First-principles data

According to r²SCAN + SOC, YCo3Ni2 (P6/mmm) has a magneto-crystalline anisotropy energy density K_MCA of 2.64 MJ/m³, a magnetocrystalline anisotropy energy of 0.27 meV per magnetic atom, a μ₀H_a of 8.0 T, a magnetic hardness parameter κ of 2.20 and a BH_max limit of 136 kJ/m³. At the r²SCAN + SOC level, Zr2FeIr3Si4 (P-4m2) shows a magneto-crystalline anisotropy energy density K_MCA of -6.02 MJ/m³ and a magnetocrystalline anisotropy energy of -5.8 meV per magnetic atom.